{"formula": "Li2AgP2O7", "sg": "C2/c, #15", "xc": "DFT (r2SCAN)", "electron band mass [m₀]": 21.00}
{"formula": "Nd3InS6", "sg": "Pnnm", "xc": "DFT (r2SCAN)", "electron band mass [m₀]": 0.56}
{"formula": "Na6BaO4", "sg": "P42/nmc", "xc": "DFT (r2SCAN)", "electron band mass [m₀]": 0.42}
{"formula": "Na3O(NO2)", "sg": "I4cm, #108", "xc": "DFT (r2SCAN)", "electron band mass [m₀]": 13.00}
{"formula": "BaSr2MgSe4", "sg": "Cmcm", "xc": "r2SCAN+rVV10", "electron band mass [m₀]": 0.45}
{"formula": "K2PdBr2Cl2", "sg": "Cmmm, #65", "xc": "r2SCAN+rVV10", "electron band mass [m₀]": 0.81}
{"formula": "Cs3LaBi2Se6", "sg": "C2/m", "xc": "r2SCAN+rVV10", "electron band mass [m₀]": 0.68}
{"formula": "NaH3F4", "sg": "R-3c, #167", "xc": "DFT (r2SCAN)", "electron band mass [m₀]": 0.60}
{"formula": "La3Ti2TaO11", "sg": "Pmc2_1, #26", "xc": "DFT (r2SCAN)", "electron band mass [m₀]": 2.20}
{"formula": "MgCrF5", "sg": "C2/c, #15", "xc": "r2SCAN+U", "electron band mass [m₀]": 2.70}
{"formula": "MgGeSe3", "sg": "P2_1/m, #11", "xc": "r2SCAN+rVV10", "electron band mass [m₀]": 0.32}
{"formula": "Cu4Ga3AlSe8", "sg": "P1, #1", "xc": "DFT (r2SCAN)", "electron band mass [m₀]": 0.12}
{"formula": "BaMgSnTe3", "sg": "P2_1/m, #11", "xc": "r2SCAN+rVV10", "electron band mass [m₀]": 0.57}
{"formula": "C6H6CuIN2O", "sg": "P2_1/c, #14", "xc": "r2SCAN+rVV10", "electron band mass [m₀]": 6.10}
{"formula": "K3WBr2Cl6", "sg": "C2/m, #12", "xc": "r2SCAN+U+rVV10", "electron band mass [m₀]": 12.00}
{"formula": "BaNiPdO4", "sg": "Imma, #74", "xc": "r2SCAN+U", "electron band mass [m₀]": 3.20}
{"formula": "CaFeO3", "sg": "P-1, #2", "xc": "r2SCAN+U", "electron band mass [m₀]": 3.60}
{"formula": "KVO(AsO4)", "sg": "Pna2_1, #33", "xc": "r2SCAN+U", "electron band mass [m₀]": 5.30}
{"formula": "Al2O3", "sg": "P2_1/m, #11", "xc": "DFT (r2SCAN)", "electron band mass [m₀]": 0.51}
{"formula": "half-Heusler TiIrSb", "xc": "DFT (r2SCAN)", "electron band mass [m₀]": 0.71}
{"formula": "Y2ZnTiO6", "sg": "P21/c", "xc": "DFT (r2SCAN)", "electron band mass [m₀]": 2.10}
{"formula": "Sr4PdTi3O12", "sg": "P-1", "xc": "DFT (r2SCAN)", "electron band mass [m₀]": 0.39}
{"formula": "RbLiMnSe2", "sg": "I-4m2, #119", "xc": "r2SCAN+rVV10", "electron band mass [m₀]": 1.60}
{"formula": "PbBi2MgO6", "sg": "R3, #146", "xc": "DFT (r2SCAN)", "electron band mass [m₀]": 3.10}
{"formula": "Cs2BaSrBr6", "sg": "P21/c", "xc": "r2SCAN+rVV10", "electron band mass [m₀]": 0.37}
{"formula": "Rb2LiRhBr6", "sg": "P-3m1, #164", "xc": "r2SCAN+rVV10", "electron band mass [m₀]": 1.20}
{"formula": "CsBeVO4", "sg": "Pnma, #62", "xc": "DFT (r2SCAN)", "electron band mass [m₀]": 3.00}
{"formula": "NpSnBr6", "sg": "C2/m, #12", "xc": "r2SCAN+rVV10", "electron band mass [m₀]": 9.20}
{"formula": "TlCoFe2Br8", "sg": "P1, #1", "xc": "r2SCAN+U+rVV10", "electron band mass [m₀]": 7.50}
{"formula": "AcAgCr2O8", "sg": "P-3m1, #164", "xc": "DFT (r2SCAN)", "electron band mass [m₀]": 5.30}
{"formula": "KLiRhF5", "sg": "C2/c", "xc": "DFT (r2SCAN)", "electron band mass [m₀]": 2.50}
{"formula": "V2OF8", "sg": "P2/c, #13", "xc": "r2SCAN+rVV10", "electron band mass [m₀]": 13.00}